{"formula": "rhombohedral HgAsP", "sg": "R3m", "case": "(11-20) slab, 5.1 Å thick film", "xc": "PBEsol", "ionisation energy [eV]": 4.49}
{"formula": "triclinic Ti2Ta4Nb", "sg": "P-1", "xc": "PBEsol", "wavenumber of the lowest-lying optical phonon at the Brillouin zone centre (negative if imaginary) [cm-1]": 67.10}
{"formula": "tetragonal Cd3ZnTe4", "sg": "I-42m", "case": "mercury on the cadmium site (Hg_Cd) (site 1 of 2), substitution level 1/12", "xc": "r2SCAN", "theoretical widest gap in the density of states around E_F [eV]": 1.108, "theoretical HOMO-LUMO energy gap ΔE_HL [eV]": 1.108}
{"formula": "trigonal LaVN2", "sg": "P3_121", "xc": "PET-OMat-S (machine-learned potential)", "remark": "without LO-TO splitting", "ω_max(Γ) [cm-1]": 740}
{"formula": "tetragonal V2Mo", "sg": "I4/mmm", "case": "(110) slab, 6.4 Å thick film", "xc": "LDA", "N(E) within ~0.2 eV of E_F [states/eV per atom]": 1.353}
{"formula": "hexagonal YCuP", "sg": "P6_3/mmc", "case": "neutral copper-on-phosphorus antisite (Cu_P), 24 atoms per supercell, pure elements as reference", "xc": "r2SCAN", "defect formation enthalpy ΔH_f [eV]": 3.54}
{"formula": "rhombohedral Au5Sn", "sg": "R32", "case": "gallium on the gold site (Ga_Au) (next to 10 Au and 2 Sn), x_Ga = 2.5%", "xc": "PBEsol", "N(E) within ~0.4 eV of E_F [states/eV per atom]": 0.256}
{"formula": "Ti5Al2C3 MAX phase", "case": "palladium on the aluminum site (Pd_Al), substitution level 1/8", "xc": "rev-vdW-DF2", "N(E) within ~0.4 eV of E_F [states/eV per atom]": 0.441}